DFT results

1. monoclinic Nb2WS6 (C2/m, #12), 2D form, thickness 1 layer: HSE06+D3(BJ) calculated band gap 0.00 eV
2. tetragonal ZrIr2 (I4_1/amd, #141): r2SCAN lattice constant a 3.954 Å, lattice constant c 24.86 Å
3. SrTe (P63/mmc): r2SCAN elastic constant C44 24.63 GPa, Poisson's ratio (Hill average) 0.247, longitudinal speed of sound in a polycrystal 3.662 km/s, transverse speed of sound in a polycrystal 2.123 km/s, elastic Debye temperature 208.2 K
4. orthorhombic CdSn7O8 (Pmm2, #25), 2D form, number of layers: 2: r2SCAN calculated smallest direct gap 0.382 eV